Q: What does r²SCAN+rVV10//rev-vdW-DF2 give for the dissociation of adsorbed BHCl2 into adsorbed BCl2 and H on Ru(0001) (remark: not checked against measurements)?
A: The reaction energy (each species adsorbed separately) is 0.03 eV.

Q: What does optB88-vdW//r²SCAN+rVV10 give for the reaction Mo(NtBu)2(NMe2)2 → Mo(NtBu)(NMe2)2* + NtBu* (Mo(NtBu)2(NMe2)2 = bis(tert-butylimido)bis(dimethylamido)molybdenum) at a full inhibitor layer of ethanol (bound by EtOH → C2H5O* + ½ H2; 5.9 per nm²), less one molecule per cell, on Mo (110), bare (A = 1.54 nm² per cell) (remark: not checked against measurements; a product has no bond to the surface, and might desorb; the reference layer relaxed to a lower form)?
A: The reaction energy (from the separated reactants to the adsorbed products) is 2.16 eV.

Q: What does r²SCAN+rVV10//rev-vdW-DF2 give for the elementary step *TiNF → *TiN + *F over N/Ti-terminated TiN(100) (remark: this method puts whole depositions too far uphill)?
A: The reaction energy (each species adsorbed separately) is 1.05 eV.

Q: What does RPBE//rev-vdW-DF2 give for the reaction Ir(MeCp)* + O* → Ir(cyclo[C(CH2)CHCHCHCH])* + OH* on Ir(111) (remark: this method puts whole depositions too far uphill)?
A: The reaction energy (each species adsorbed separately) is 0.69 eV.

Task: estimate the ωB97M-V//r²SCAN+rVV10 result for the reaction O-H* + Hf(NMe2)4 → O-Hf(NMe2)3* + HNMe2 (Hf(NMe2)4 = tetrakis(dimethylamido)hafnium) at a full inhibitor layer of butyltrihydroxysilane (bound by Si(nBu)(OH)3 + H* → SiC4H11O2* + H2O; 2.8 per nm²) on a-SiO2 with an OH site density of 4.1 sites/nm² (A = 1.45 nm² per cell) (remark: not checked against measurements; one patch of a glass that a learned potential made; the slab has a lower form).
Answer: reaction energy (from the separated reactants to the adsorbed products) -1.48 eV

Q: What does RPBE//rev-vdW-DF2 give for the step AlF(ad) + H(ad) → HF(ad) + Al(ad) on the Rh (111) facet (remark: this method puts whole depositions too far uphill)?
A: The reaction energy (each species adsorbed separately) is 2.29 eV.